r2SCAN+U predicts that MnV(PO<sub>4</sub>)<sub>2</sub>F<sub>2</sub> [#2] has a net magnetic moment μ of 0.0 Bohr magnetons per atom. DFT (PBE) predicts that FeCo<sub>3</sub>P<sub>4</sub> [#26] has a net magnetic moment μ of 0.0 Bohr magnetons per atom. r2SCAN meta-GGA gives tetragonal ErNi4As2 [P42/mnm, No. 136] (remark: 4f moments left out) a net magnetic moment μ of 0.0 Bohr magnetons per atom. DFT (PBE) gives gadolinium arsenide [#225] a net magnetic moment μ of 3.5 Bohr magnetons per atom. r2SCAN+U+rVV10 gives MnV<sub>3</sub>(OH)<sub>12</sub> [#7] (remark: the magnetic order is undecided) a net magnetic moment μ of 0.4 Bohr magnetons per atom. r2SCAN meta-GGA gives KNaCdO<sub>2</sub> [#15] a net magnetic moment μ of 0.0 Bohr magnetons per atom. r2SCAN meta-GGA gives LiY<sub>2</sub>S<sub>2</sub>F<sub>3</sub> [#99] a net magnetic moment μ of 0.0 Bohr magnetons per atom. r2SCAN meta-GGA predicts that Zn<sub>2</sub>AlGe<sub>2</sub>As<sub>5</sub> [#5] has a net magnetic moment μ of 0.0 Bohr magnetons per atom. DFT (PBE) gives Pt<sub>3</sub>In<sub>7</sub> [#229] a net magnetic moment μ of 0.0 Bohr magnetons per atom. DFT (PBE) gives Ni<sub>2</sub>Mn<sub>3</sub>F<sub>10</sub> [#12] a net magnetic moment μ of 0.7 Bohr magnetons per atom. DFT (PBE) predicts that TiMo<sub>4</sub>B<sub>15</sub> [#160] has a net magnetic moment μ of 0.0 Bohr magnetons per atom. r2SCAN+rVV10 gives Y<sub>4</sub>Mn<sub>5</sub>Al<sub>3</sub> [#12] (remark: the magnetic order is undecided) a net magnetic moment μ of 0.0 Bohr magnetons per atom. r2SCAN meta-GGA predicts that (C<sub>4</sub>H<sub>8</sub>O<sub>2</sub>)(Cl<sub>2</sub>) [#12] has a net magnetic moment μ of 0.0 Bohr magnetons per atom. r2SCAN meta-GGA predicts that K<sub>4</sub>Cu<sub>4</sub>Co<sub>3</sub>S<sub>8</sub> [#1] has a net magnetic moment μ of 0.3 Bohr magnetons per atom. r2SCAN+U predicts that LiFe<sub>3</sub>O<sub>4</sub> [#1] has a net magnetic moment μ of 0.6 Bohr magnetons per atom. r2SCAN meta-GGA predicts that GdZnBr<sub>5</sub> [#85] has a net magnetic moment μ of 0.0 Bohr magnetons per atom.